First-principles data

## ordered Sc0.6Ga0.2Al0.1In0.1N (space group No. 38)
PBEsol results
mean atomic volume: 10.8 Å3/atom

## In2Na (space group No. 191), (10-11) facet, 11.1 Å film
PBE+D3 results
workfunction: 3.32 eV

## TaZrC2 (space group No. 123), Ti_Ta defect, under -1.6% of biaxial strain in the (001) plane, 1 in 8
PBE results
length of lattice vector a: 3.193 angstrom
cell parameter along the c axis: 4.592 angstrom
average nearest-neighbor distance at the 6-coordinate dopant site: 2.273 angstrom
lattice volume change on a per-atom basis: -0.127 %

## ordered SnS0.5Te0.5 (space group No. 8), (010) facet, 6.4 Å film
PBEsol results
specific surface energy: 0.42 J/m²

## ordered Sn0.125Si0.375Ge0.5 (space group No. 38)
PBE results
length of lattice vector a: 4.065 angstrom
b-axis lattice constant: 8.148 angstrom
cell parameter along the c axis: 11.54 angstrom
calculated density: 4.289 g/cm3
nearest-neighbor distance averaged over all atoms: 2.457 angstrom
average bond length from Ge to its 4 closest atoms: 2.496 angstrom

## 3C-SiC
PBE results
orientationally averaged electronic relative permittivity εr,∞: 7.003
mean long-wavelength refractive index: 2.646
birefringence Δn (ne − no): 0.000
experimental value: electronic permittivity = 6.52 (3C), refractive index = 2.7 (3C, at 500 nm); SiC (hexagonal (synthetic moissanite), P63mc): size of the birefringence = 0.043 (single crystal, at 589 nm)

## Co, (0001) surface slab, about 10 Å thick
PBE results
length of lattice vector a: 2.488 angstrom
nearest-neighbor distance averaged over all atoms: 2.446 angstrom
z_max − z_min of the atomic positions: 8.030 angstrom

## H3OF (space group No. 62), 2D slab, 1 layer
PBE+D3(BJ) results
energy of cleavage: 0.14 J/m²